DFT results

| compound | case | theory | remark | Hf 4f7/2 binding energy (referenced to the vacuum level of the adsorbate-free surface, calibrated to one measured line) [eV] |
|---|---|---|---|---|
| clean m-HfO2(001) | surface Hf atom (bonded to 4 O and 2 H; 0.9 Å below the adsorbate-free surface's top heavy atom) beside reacted SiH3(NiPr2) (split into C6H16NSi (on Hf and O) and H (on Hf)), adsorption density 0.95 nm⁻² | HSE06 ΔSCF on r2SCAN+rVV10 geometries | its lab check passed, but had no case like this; the surface is metastable, as it has a lower form; its calibration, in a metal, may not carry over; other products may be lower; less sure for a transition metal in a compound | 21.98 |